DFT results

* Si interstitial near the SiO2/Si3N4 interface, 6.6 Å into the amorphous Si3N4 from interface 2, bonded to 4 N at charge +4, bonded to 1 H + 2 N + 1 Si at charge -2: HISS (remark: one site in one model; shallow levels aren't counted; includes a wider rearrangement of the stack; the defect moves or rebonds away from this site) equilibrium trap charge state with EF at Ev of a-Si3N4 4 e, most stable charge state when EF lies at the CBM of a-Si3N4 -2 e